| formula | space group | system | functional | result |
|---|---|---|---|---|
| InNbO3 | R3m, No. 160 | - | PBEsol | volumetric mass density 6.353 g cm⁻³; mean distance to the closest neighbouring atom 2.040 Å; unit cell dimension a 5.734 Å; c-axis lattice parameter 7.043 Å; mean separation ⟨d⟩ between niobium and its 6 closest neighbors 2.042 Å |
| InGa2P3 | P3m1, No. 156 | Cd_Ga defect (site 1 of 2), substitution level 1/8 | r²SCAN+D3(BJ) | theoretical widest DOS gap near the Fermi level EF 1.295 eV; theoretical energy gap between occupied and unoccupied states 0.000 eV |